crystal & symmetry & case & theory & average nearest-neighbor outward relaxation at the defect site [Å] & largest displacement of a host atom [Å] \\
\hline
NbN & I41md & neutral N vacancy, 36-atom cell & DFT-PBE & 0.017 & 0.028 \\